transition-state theory on optB88-vdW//r2SCAN+rVV10 gives the reaction [C2H5S]* + HfCp(NMe2)3 → NMe2* + [C2H5S]Hf(C5H5)(NMe2)2 (HfCp(NMe2)3 = (cyclopentadienyl)tris(dimethylamido)hafnium) at a full inhibitor layer of ethanethiol (bound by EtSH + OH* → C2H5S* + H2O; 3.3 per nm²), less one molecule per cell, on amorphous HfO2 with 6.7 OH per nm² (1.19 nm² cell, gas at 10 Pa) (remark: not checked against measurements; one patch of a glass that a learned potential made; the separated products may be too high; with estimated vibrations) an Arrhenius activation energy for product desorption into the gas phase at 250 °C of 1.38 eV and a 250 °C desorption rate constant of the gaseous product, as log10(k/s⁻¹) of 10.0. transition-state theory on HSE06-D3(BJ)//r2SCAN+rVV10 gives the reaction O-H* + SiPh(OMe)3 → O-SiPh(OMe)2* + MeOH (SiPh(OMe)3 = trimethoxy(phenyl)silane) on methyl-terminated amorphous SiO<sub>2</sub> with residual OH (2.8 Si-CH<sub>3</sub> and 1.4 OH per nm²), a model of SiOCH (A = 1.45 nm², P = 10 Pa) (remark: not checked against measurements; one patch of a glass that a learned potential made; the slab may have a lower form) an Arrhenius activation energy for product desorption into the gas phase at 250 °C of 0.32 eV and a 250 °C desorption rate constant of the gaseous product, as log10(k/s⁻¹) of 12.3. transition-state theory on ωB97M-V//r2SCAN+rVV10 predicts that the reaction OH* + PhCOOH → C7H5O2* + H2O (PhCOOH = benzoic acid) on non-crystalline Al<sub>2</sub>O<sub>3</sub> with 7.2 surface OH groups per square nanometer (A = 1.11 nm², P = 10 Pa) (remark: not checked against measurements; one patch of a glass that a learned potential made; other bonds change too; the slab has a lower form; with estimated vibrations) has an Arrhenius activation energy for product desorption into the gas phase at 250 °C of 0.29 eV and a 250 °C desorption rate constant of the gaseous product, as log10(k/s⁻¹) of 12.9. transition-state theory on optB88-vdW//r2SCAN+rVV10 gives the reaction N-H* + TiBr4 → N-TiBr3* + HBr on a-Si<sub>3</sub>N<sub>4</sub> with an areal density of 4.3 per nm² for NH<sub>2</sub> and 4.3 per nm² for NH (A = 1.16 nm², P = 10 Pa) (remark: not checked against measurements; its edge-sharing tetrahedra may be unusually reactive; one patch of a glass that a learned potential made; the adsorbed by-product has given its proton to another atom; the slab has a lower form) an Arrhenius activation energy for product desorption into the gas phase at 250 °C of 0.53 eV and a 250 °C desorption rate constant of the gaseous product, as log10(k/s⁻¹) of 11.0.